formula	case	theory	remark	result
Si0.5Ge0.5(100)-(2×1), with one Cl on each dimer atom	I atom (bonded to Ge of the surface) of reacted SiH2I2 (split into ClH2ISi (with Cl from the slab, with no bond to the surface) and I (on Ge)), coverage 0.82 per nm²	r2SCAN ΔSCF on r2SCAN+rVV10 geometries	its lab check passed, but had no case like this; one random arrangement of the alloy; other products may be lower	EB(I 3d5/2) (adsorbate-free surface E_vac = 0, calibrated to one experimental line) 624.96 eV
clean (010) face of orthorhombic NiSi (Pnma, shortest axis b)	I atom (bonded to Si, and to Ni of the surface) of intact adsorbed SiI4, adsorbed at an areal density of 0.89/nm²	PBEsol ΔSCF on r2SCAN+rVV10 geometries	its lab check passed, but had no case like this; the thin slab distorts; the surface is metastable, as it has a lower form; partly dissociated, with a bond stretched by over 18%; at best metastable, as a reacted form is lower	I 3d5/2 binding energy (referenced to the Fermi level, calibrated to one measured line) 619.65 eV
bare anatase TiO2(101)	I atom (bonded to Hf, and to Ti of the surface; one of 3 alike) of intact adsorbed HfI4, coverage 0.86 per nm²	HSE06 ΔSCF on r2SCAN+rVV10 geometries	its lab check passed, but had no case like this	EB(I 3d5/2) (adsorbate-free surface E_vac = 0, calibrated to one experimental line) 624.44 eV
bare AlN(10-10)	I atom (bonded to Si, and to Al of the surface) of intact adsorbed SiH2I2, coverage 1.08 per nm²	HSE06 ΔSCF on r2SCAN+rVV10 geometries	its lab check passed, but had no case like this; at best metastable, as a reacted form is lower	EB(I 3d5/2) (adsorbate-free surface E_vac = 0, calibrated to one experimental line) 624.86 eV
bare monoclinic ZrO2(-111)	I atom (bonded to Hf, and to 2 Zr of the surface) of intact adsorbed HfI4, coverage 0.75 per nm²	PBEsol ΔSCF on r2SCAN+rVV10 geometries	its lab check passed, but had no case like this	EB(I 3d5/2) (adsorbate-free surface E_vac = 0, calibrated to one experimental line) 624.53 eV
clean W(110)	I atom (in I3Ti; bonded to Ti, and to 3 W of the surface; one of 2 alike) of reacted TiI4 (split into I3Ti (on W) and I (on W)), adsorbed at an areal density of 0.88/nm²	PBEsol ΔSCF on r2SCAN+rVV10 geometries	its lab check passed, but had no case like this; other products may be lower	I 3d5/2 binding energy (referenced to the Fermi level, calibrated to one measured line) 620.47 eV
hydroxylated wurtzite ZnO(0001), with 5.6 bridging OH per nm²	I atom (in I3Sn; bonded to Sn, and to Zn of the surface; one of 2 alike) of the adsorbed product of the step O-H* + SnI4 → O-SnI3* + HI, coverage 0.92 per nm²	r2SCAN ΔSCF on r2SCAN+rVV10 geometries	its lab check passed, but had no case like this; the slab has an unscreened polarization field; the slab's own field lowers the top's lines by roughly 0.2 eV against the substrate's; the product may have lower forms	EB(I 3d5/2) (adsorbate-free surface E_vac = 0, calibrated to one experimental line) 622.98 eV
amorphous HfO2 surface with OH at an areal density of 6.7 nm⁻²	I atom (bonded to Ti, and to Hf of the surface) of intact adsorbed TiI4, adsorbed at an areal density of 0.84/nm²	HSE06 ΔSCF on r2SCAN+rVV10 geometries	its lab check passed, but had no case like this; one small patch, and a learned potential made the glass	EB(I 3d5/2) (adsorbate-free surface E_vac = 0, calibrated to one experimental line) 623.51 eV
bare (010) face of beta-Ga2O3	I atom (bonded to 2 Ga of the surface) of reacted SiH2I2 (split into SiH2 (on O) and 2 × I (on Ga)), adsorbed at an areal density of 0.73/nm²	PBEsol ΔSCF on r2SCAN+rVV10 geometries	its lab check passed, but had no case like this; the surface is metastable, as it has a lower form; other products may be lower	EB(I 3d5/2) (adsorbate-free surface E_vac = 0, calibrated to one experimental line) 626.16 eV